bare Si0.5Ge0.5(100), with buckled dimers (p(2×2)), surface Si atom (bonded to 3 Ge; 0.9 Å below the surface's top heavy atom) | r2SCAN+rVV10 (remark: one random arrangement of the alloy) | min. Si-Ge bond distance: 2.35 Å | longest Si–Ge bond: 2.44 Å